DFT results

Co5Ge2Si3 (C2/m), (100) surface, 12.0 Å film
functional: DFT (PBEsol)
density of states within about 0.2 eV of the Fermi level: 0.610 states/eV per atom

tetragonal Ga4P2AsSb (I-4), V_Sb⁰, 32-atom simulation cell, with respect to the elemental phases
functional: MACE-MPA-0 (machine-learned potential)
formation energy: 2.49 eV